{"compound": "a-In-Ga-O (cation ratio In:Ga = 2:1)", "system": "In atom (bonded to 7 O; 3.94 Å from the defect) at an O vacancy (charge +2; the missing O was bonded to 4 In; nearest metals In at 2.3 Å, In at 2.3 Å, In at 2.5 Å, In at 2.7 Å and Ga at 3.8 Å)", "method": "r2SCAN meta-GGA", "remark": "such values missed their lab check, which had only other elements; a learned potential made the glass", "quadrupole coupling C_Q of ¹¹⁵In [MHz]": -266, "field-gradient asymmetry η": 0.56}
{"compound": "a-In-Zn-O (cation ratio In:Zn = 5:1)", "system": "In atom (bonded to 5 O at 2.06 to 2.23 Å), sample 7, generated by quenching, no defect introduced", "method": "r2SCAN with semicore states", "remark": "such values missed their lab check, which had only other elements; a learned potential made the glass", "quadrupole coupling C_Q of ¹¹⁵In [MHz]": 200}